1. freestanding HfO2 membrane with (001) faces and 3 cation layers, derived from the polar oIII polymorph (Pca2_1), polarization along the c axis, (1×2) surface cell, 1 O²⁻ added to the positive side and 1 removed from the negative side per 52 Å²: r²SCAN+rVV10 (remark: not checked against measurements; it may have no barrier to the lower form; only metastable) fraction of the bulk polar displacement present at the slab centre, along the bulk polar direction 112 %, absolute in-plane polar displacement of the cations with respect to the anions at mid-film 0.115 Å, out-of-plane cation displacement relative to the anions at the slab centre (towards the positive face) 0.321 Å
2. freestanding ZrO2 membrane with (100) faces and 6 cation layers, derived from the polar oIII polymorph (Pca2_1), polar axis ∥ c, surface O-to-F exchange (2 F per O) at a coverage of 1 exchanged O per 26 Å² on each face: r²SCAN+rVV10 (remark: not checked against measurements) fraction of the bulk polar displacement present at the slab centre, along the bulk polar direction 94 %, absolute in-plane polar displacement of the cations with respect to the anions at mid-film 0.272 Å, size of the out-of-plane polar shift between the cation and anion sublattices in the middle of the film 0.000 Å
3. freestanding Hf0.5Zr0.5O2 membrane with (100) faces and 6 cation layers, derived from the polar oIII polymorph (Pca2_1), [001] polar axis, Hf and Zr on alternating atomic planes, H2O adsorbed on both surfaces at 4 per 26 Å² each: r²SCAN+rVV10 (remark: not checked against measurements) fraction of the bulk polar displacement present at the slab centre, along the bulk polar direction 100 %, absolute in-plane polar displacement of the cations with respect to the anions at mid-film 0.290 Å, out-of-plane cation displacement relative to the anions at the slab centre (towards the positive face) 0.006 Å